crystal; theory; remark; formation energy (against CH4(g) and H2(g)) [eV]
CH3CH2CH2CH2 adsorbed on the Al/Ir-terminated IrAl(110) surface; rev-vdW-DF2; this method missed its lab check; 2.03